{"compound": "trigonal ordered Hg₀.₁₂₅Zn₀.₈₇₅S", "space_group": "P3m1", "method": "HSE06", "computed band gap Eg [eV]": 2.05}
{"compound": "orthorhombic TaTi₃Si₈", "space_group": "C222", "method": "MACE-MPA-0 (machine-learned potential)", "volume [Å³ per atom]": 14.2}
{"compound": "karrooite (MgTi2O5)", "space_group": "Cmcm", "method": "HSE06", "computed band gap Eg [eV]": 4.48, "measured": "band gap 3.6 eV (298 K)"}
{"compound": "trigonal YScInN₃", "space_group": "P3m1", "system": "-2.25% biaxial strain parallel to (101̄0), zero out-of-plane strain", "method": "SG4", "strain energy per atom [meV atom⁻¹]": 19.46, "average in-plane normal stress (+ tensile, − compressive) [GPa]": -11.31}
{"compound": "cubic TiNbAl₄", "space_group": "F4̄3m", "method": "rev-vdW-DF2", "density of states N(E) averaged over approximately EF ± 0.2 eV [states/eV per atom]": 0.481, "polycrystalline shear modulus in the Voigt-Reuss-Hill approximation [GPa]": 92.99, "polycrystalline Young's modulus (Hill) [GPa]": 223.9, "C11 [GPa]": 261.9, "C12 [GPa]": 58.15, "C44 [GPa]": 87.49}
{"compound": "Zr2Al", "space_group": "P-62m", "method": "HSE06", "density of states N(E) averaged over approximately EF ± 0.2 eV [states/eV per atom]": 0.461}
{"compound": "tetragonal Hf₃ZrGe₄Sb₄", "space_group": "I4mm", "system": "3 GPa", "method": "PBEsol", "remark": "without LO-TO splitting", "highest optical phonon frequency at Γ [1/cm]": 236}
{"compound": "wolframite-type NiMoO4", "space_group": "P2/c", "system": "-2% biaxial strain in the (010) plane", "method": "r2SCAN", "remark": "not the ground state", "volume [Å³ per atom]": 10.3}
{"compound": "tetragonal TiV₃C₂N₂", "space_group": "I4/mmm", "system": "same cell size and shape as TiNb₃C₂N₂", "method": "r2SCAN-L", "density of states N(E) averaged over approximately EF ± 0.2 eV [states/eV per atom]": 0.860}
{"compound": "MgGeAs2", "space_group": "Pna21", "method": "HSE06", "E_f [eV per atom]": -0.35}
{"compound": "rhombohedral ordered Mg₀.₈Zn₀.₂Te", "space_group": "R3m", "method": "r2SCAN", "remark": "without LO-TO splitting", "highest optical phonon frequency at Γ [1/cm]": 287}
{"compound": "In2S2Te", "space_group": "Cc", "method": "SCAN+rVV10", "electron band mass [m₀]": 0.19}